Simulation summary

According to LAK, Rb2Pd3Se4 in Fddd (remark: doubtful: it includes the strain energy of another functional's geometry) has an enthalpy of formation of -0.83 eV/atom.
According to PET-MAD-S 1.6 (machine-learned potential), Sn2Pb3Se2Te3 in I4mm, #107 (remark: without LO-TO splitting) has an ω_max(Γ) of 138 1/cm.
At the MACE-MPA-0 (machine-learned potential) level, PtZrSi2 in Pmn21, #31 shows a volume per atom of 15.7 Å^3/atom.
At the DFT-PBEsol level, CuAgAl2 in P-6m2, #187 shows a minimum optical phonon frequency ω_min at the Γ point (imaginary modes negative) of 63.63 1/cm.
At the DFT-PBE level, a two-dimensional (2D) nanosheet of W3S5Se (remark: doubtful) shows an ionization potential of 5.47 eV.
At the MACE-MPA-0 (machine-learned potential) level, BiAg5S4Cl2 in Amm2, #38 shows a minimum optical phonon frequency ω_min at the Γ point (imaginary modes negative) of 24.30 1/cm.
At the DFT-PBE level, Zn6MnO8 in Fm-3m shows a volume per atom of 10.7 Å^3/atom.
At the PET-MAD-S 1.6 (machine-learned potential) level, Al5Nb in P6322, #182 (uniaxial strain ε = +1.6% along [0001]) shows a minimum optical phonon frequency ω_min at the Γ point (imaginary modes negative) of 121.0 1/cm.